DFT results

YbC6 (P63/mmc, hexagonal) by r2SCAN (remark: metallic, and in good metals electrons carry most of the heat) -> B/G 1.52, compressional wave velocity 7.66 km/s, shear-wave speed c_s 4.53 km/s, mean sound velocity v_m 5.02 km/s, Debye temperature 690 K, κ_ph,min 2.0 W/m·K
ScRu4Ga3 (Pmmm, orthorhombic) by r2SCAN (remark: metallic, and in good metals electrons carry most of the heat) -> B/G 2.13, compressional wave velocity 5.78 km/s, shear-wave speed c_s 3.10 km/s, mean sound velocity v_m 3.47 km/s, Debye temperature 427 K, κ_ph,min 1.1 W/m·K
LaMg5Ga2 (Immm, orthorhombic) by r2SCAN (remark: metallic, and in good metals electrons carry most of the heat) -> B/G 1.47, compressional wave velocity 5.15 km/s, shear-wave speed c_s 3.08 km/s, mean sound velocity v_m 3.41 km/s, Debye temperature 356 K, κ_ph,min 0.78 W/m·K
BaNd2ZnS5 (I4/mcm, tetragonal) by r2SCAN -> B/G 1.81, compressional wave velocity 4.79 km/s, shear-wave speed c_s 2.70 km/s, mean sound velocity v_m 3.00 km/s, Debye temperature 312 K, κ_ph,min 0.69 W/m·K
Y4Co3Ga (Pmm2, orthorhombic) by r2SCAN (remark: metallic, and in good metals electrons carry most of the heat) -> B/G 2.91, compressional wave velocity 3.96 km/s, shear-wave speed c_s 1.92 km/s, mean sound velocity v_m 2.16 km/s, Debye temperature 231 K, κ_ph,min 0.56 W/m·K
Ni4RhGa5 (P4/mmm, tetragonal) by r2SCAN (remark: metallic, and in good metals electrons carry most of the heat) -> B/G 3.28, compressional wave velocity 5.28 km/s, shear-wave speed c_s 2.46 km/s, mean sound velocity v_m 2.77 km/s, Debye temperature 357 K, κ_ph,min 1.1 W/m·K
anti-B-sesquioxide-type Mg3N2 (C2/m) by r2SCAN -> B/G 1.58, compressional wave velocity 8.77 km/s, shear-wave speed c_s 5.14 km/s, mean sound velocity v_m 5.70 km/s, Debye temperature 751 K, κ_ph,min 2.1 W/m·K
YScNi10 (Pmmm, orthorhombic) by r2SCAN (remark: metallic, and in good metals electrons carry most of the heat) -> B/G 2.09, compressional wave velocity 6.00 km/s, shear-wave speed c_s 3.25 km/s, mean sound velocity v_m 3.62 km/s, Debye temperature 460 K, κ_ph,min 1.3 W/m·K